Compound	Symmetry	System	Theory	Remark	Surface energy σ [J/m2]
(010) CaMg3Zn surface	P2_1/m	8.5 Å film	MACE-MPA-0 (machine-learned potential)	-	0.70
(100) In2Te surface	C2/m	12.5 Å film	r2SCAN	doubtful: it includes the strain energy of another functional's geometry	0.27
(001) ZrTiSb2 surface	P2_1	11.0 Å film	LDA	doubtful: it includes the strain energy of another functional's geometry	1.71
(10-10) Au2Ag7 surface	P-62m	20.6 Å film	PET-OMat-S (machine-learned potential)	-	0.71